First-principles data

Crystal  Symmetry  System  Theory  Remark  Result
ZrO2  -  (010) film, about 8 Å thick, with Sn for the outermost Zr  revPBE  -  ionisation energy 5.7 eV
baddeleyite-type NbNO  P2₁/c  -  PBE  doubtful: it includes the strain energy of another functional's geometry  heat of formation -1.7 eV/atom
B11 TiAg  P4/nmm  (110) surface, 4.1 Å film  EAM (force field)  -  surface formation energy 1.2 J/m2
tetragonal FeCoNi  I4mm  -  PBE  -  theoretical band gap 0.0 eV
trigonal WMoS₂Se₂  P3m1  neutral sulfur antisite on the selenium site (site 3 of 4), 36-atom cell, from the pure elements  r2SCAN+D3(BJ)  -  defect formation enthalpy ΔH_f -0.6 eV
monoclinic Sn₂GeSi₃N₈  Pm  -  GLLB-SC  -  theoretical band gap 3.4 eV
monoclinic ScInSi₂O₇  C2  -  LAK  -  theoretical width of the largest electronic gap close to E_F 4.461 eV; theoretical HOMO-LUMO gap 4.461 eV
YAlInN3  P3m1  (11-20) surface, 8.1 Å film  PET-OMAD-S (machine-learned potential)  -  surface formation energy 1.8 J/m2